How well do first-principles methods describe RbSCN (Pbcm)?

Formation energy: measured: -54 kcal/mol, or -0.585 eV/atom (formation enthalpy, thiocyanate); -226 kJ/mol, or -0.586 eV/atom (formation enthalpy, 298 K) | calculated: r2SCAN meta-GGA -0.534 eV/atom; r2SCAN+rVV10 -0.55 eV/atom